Calculated properties

the study of a defect (r2SCAN, against HSE06's band edges) run on BeZnSi2P4 [I-4], interstitial S finished: defect formation enthalpy at mid-gap EF under the growth conditions most favourable to the defect = 3.32 eV, interstitial formation energy at mid-gap (elemental reference) = 2.22 eV
the study of a defect (r2SCAN+rVV10, against HSE06's band edges) run on Ag2In2Se3S [C2], Si substituting for Se finished: defect formation enthalpy at mid-gap EF under the growth conditions most favourable to the defect = 4.15 eV